{"formula": "ordered Mg₀.₂₅Zn₀.₇₅O", "sg": "P2₁/m, monoclinic", "case": "(010) surface, 4.5-Å-thick slab", "xc": "r2SCAN+D3(BJ)", "surface energy [J m⁻²]": 2.31}
{"formula": "Ti6Ta2Mo", "sg": "P-3", "case": "(0001) surface, 5.6 Å film", "xc": "HSE06 hybrid DFT", "remark": "doubtful: it includes the strain energy of another functional's geometry", "surface energy [J m⁻²]": 2.46}